Q: What does mBEEF give for YTaN2O [#69] (in the LaTaN2O lattice) (remark: doubtful)?
A: The conduction-band effective mass is 0.42 m₀.

Task: estimate the DFT-PBEsol result for InGaTeS5 [#1].
Answer: calculated direct band gap 1.829 eV

Task: estimate the MACE-MPA-0 (machine-learned potential) result for MgZr8 [#191].
Answer: lowest ω_opt(Γ) (< 0 if imaginary) 58.27 cm-1

Task: estimate the hybrid DFT (HSE06) result for Sr2HfPtO6 [#12] (P = 10 GPa).
Answer: longest Sr bond length in the first coordination shell 3.151 Å and relative volume change -4.723 %

Q: What does TM give for HfRh [#123]?
A: The electronic DOS in a window of about ±0.2 eV centered on the Fermi energy is 0.963 states/eV per atom and the mean magnitude of the group velocity on the Fermi surface is 5.083 10⁵ m/s.

Task: estimate the DFT (r2SCAN) result for AgNiS2 [#194].
Answer: reflectance at 589 nm 47.81 %, 589 nm refractive index 3.189, k (589 nm) 2.625, 193 nm refractive index 1.263 and k (193 nm) 1.094

Q: What does PET-OMAD-S (machine-learned potential) give for K2Au [#191]?
A: The cell volume per atom is 32.1 A^3/atom.

Task: estimate the mBEEF result for ZrVSi2O7 [#5] (collinear AFM, moments changing sign from one (110) plane to the next).
Answer: total magnetic moment per atom 0.00 μB per atom

Task: estimate the MACE-MPA-0 (machine-learned potential) result for BaPdRhGe2 [F222] (I-4m2 order) (remark: doubtful).
Answer: cell volume per atom 22.5 A^3/atom

Task: estimate the HSE12s result for ordered Ge0.5Si3.5C [#44] (+2.25% [010]/[001] shear strain).
Answer: electronic DOS in a window of about ±0.2 eV centered on the Fermi energy 0.043 states/eV per atom, strain energy 2.833 meV atom⁻¹ and shear stress component 2.586 GPa

Task: estimate the DFT (r2SCAN) result for CdSbP [C2].
Answer: lattice parameter along the a axis 4.779 Å, lattice parameter b 11.59 Å, c-axis lattice parameter 6.254 Å, mass per unit volume 5.462 g/cm³, average nearest-neighbor distance 2.469 Å and ∠(a, c) of the conventional cell 111.4 °

Task: estimate the DFT (r2SCAN) result for Fe2PtNiN [#123] (P = 10 GPa).
Answer: total magnetic moment per atom 1.30 μB per atom

Task: estimate the DFT (LDA) result for BiSbSe2Te [R-3m] (remark: doubtful: it includes the strain energy of another functional's geometry).
Answer: heat of formation -0.23 eV atom⁻¹

Task: estimate the SOGGA result for SrCd2Hg6 [#71].
Answer: electronic DOS in a window of about ±0.2 eV centered on the Fermi energy 0.336 states/eV per atom

Q: What does DFT-PBEsol give for MgCd2ZnTe4 [#160] ((0001)-plane biaxial strain: -2.25%, cell clamped out of plane)?
A: The hole effective mass (harmonic mean over directions) is 0.259 m₀, the strain energy is 10.85 meV atom⁻¹ and the half-trace of the in-plane stress tensor (compression negative) is -2.359 GPa.

Task: estimate the DFT (r2SCAN) result for Ti4WCu3 [#123] ((100) in-plane biaxial strain of -1.5%).
Answer: cell volume per atom 14.7 A^3/atom